Rb4H4TeSSe2 (space group Cm, monoclinic)
functional: DFT (r2SCAN)
calculated direct gap Eg,dir: 3.177 eV

CdO (space group Fm-3m, cubic), +2.4% biaxial strain in the (001) plane
functional: hybrid DFT (HSE06)
remark: doubtful
calculated direct gap Eg,dir: 2.083 eV
measured: unstrained CdO (Fm-3m): smallest direct gap 2.28 eV

Sn3GeO8 (space group P-4m2), +2% biaxial strain in the (110) plane
functional: DD-PBE0
calculated direct gap Eg,dir: 3.866 eV

HgAl4Sb4S (space group R3m, rhombohedral)
functional: WC
calculated direct gap Eg,dir: 0.437 eV

Sc2S3 (space group C2/m, monoclinic)
functional: hybrid DFT (HSE06)
calculated direct gap Eg,dir: 2.322 eV
measured: Sc2S3 (Fddd): band gap 2.78 eV

In2Al5As4P3 (space group R3m, rhombohedral), +1% biaxial strain in the (0001) plane
functional: vdW-DF-cx
calculated direct gap Eg,dir: 1.104 eV

MgZn5O6 (space group P-3m1, trigonal), +0.5% uniaxial strain along [0001]
functional: B3LYP
calculated direct gap Eg,dir: 3.507 eV

Zr2PtS4Se2 (space group C2/m, monoclinic)
functional: HSE06+D3(BJ)
calculated direct gap Eg,dir: 1.437 eV
harmonic average of the effective mass of holes over crystal directions: 0.334 m0

MgCdZnO3 (space group P-3m1), -1% uniaxial strain along [0001]
functional: HSEsol
calculated direct gap Eg,dir: 2.638 eV

In2GaAl3As6 (space group C222, orthorhombic), on the lattice of In2GaAl3Sb6
functional: SOGGA11-X
calculated direct gap Eg,dir: 1.115 eV

cubic Si3N4
functional: PBEsol+D3(BJ)
calculated direct gap Eg,dir: 3.371 eV
measured: band gap 5.05 eV (γ, spinel)

ScBiO4 (space group P2/c, monoclinic)
functional: hybrid DFT (HSE06)
calculated direct gap Eg,dir: 2.612 eV

Li3AgCl4 (space group R3m, rhombohedral)
functional: LAK
calculated direct gap Eg,dir: 3.279 eV

In2AlN3 (space group I-4m2, tetragonal), -0.75% biaxial strain in the (001) plane
functional: M06-HF
calculated direct gap Eg,dir: 7.844 eV

Pb5Se4Te (space group R-3m, rhombohedral), -1% biaxial strain in the (0001) plane
functional: hybrid DFT (HSE06)
calculated direct gap Eg,dir: 0.823 eV
energy relative to the unstrained structure: 1.398 meV atom⁻¹
mean in-plane stress σ∥ (positive = tensile): -0.749 GPa

alpha-CdSO4 (space group Pmn21)
functional: hybrid DFT (HSE06)
calculated direct gap Eg,dir: 5.526 eV

MgCd7SSe7 (space group P3m1, trigonal), -1% biaxial strain in the (0001) plane
functional: DFT (r2SCAN)
calculated direct gap Eg,dir: 1.213 eV

InAl3P3Sb (space group Pmm2, orthorhombic), +1.5% biaxial strain in the (001) plane
functional: DFT (r2SCAN)
calculated direct gap Eg,dir: 1.292 eV

cubic diamond (C), +2.25% shear strain between [001] and [110]
functional: DFT-PBEsol
calculated direct gap Eg,dir: 5.194 eV
measured: unstrained C (diamond, Fd-3m): smallest direct gap 7.3 eV (298 K)

RbAgSeTe2 (space group C2/c, monoclinic)
functional: hybrid DFT (HSE06)
remark: doubtful
calculated direct gap Eg,dir: 0.510 eV

ZrSiC2 (space group P63mc, hexagonal)
functional: hybrid DFT (HSE06)
calculated direct gap Eg,dir: 1.619 eV

Bi2S2Se (space group Immm, orthorhombic)
functional: MS2
calculated direct gap Eg,dir: 1.017 eV

Al5P2AsSb2 (space group R3m, rhombohedral)
functional: r2SCANh
calculated direct gap Eg,dir: 1.561 eV

KTlH2Br4 (space group I422, tetragonal), on the lattice of KTlH2Cl4
functional: DFT-PBEsol
calculated direct gap Eg,dir: 3.166 eV